Computed values

## the reaction HCHO* → CH2* + O* on Ru(0001) precovered with 1.9 (Cp) per nm², 1.59 nm² cell
harmonic transition-state theory on optB88-vdW//rev-vdW-DF2 results
remark: the same calculation in rev-vdW-DF2 missed its lab check on clean surfaces' barriers
log10 of the rate constant of the forward reaction in s⁻¹ at 200 °C: 4.3
log10 of the rate constant of the forward reaction in s⁻¹ at 300 °C: 5.9
log10 of the rate constant of the forward reaction in s⁻¹ at 400 °C: 7.0
log10 of the reverse rate coefficient in s⁻¹ per surface site at 300 °C, for unit coverages of the reacting species: -2.7